Simulation summary

1. CoSb2O3Br2 [#2]: r²SCAN+U+rVV10 energy above hull 0.0 meV/atom, density 5.23 g/cm³, formation energy with spin-orbit coupling -1.215 eV/atom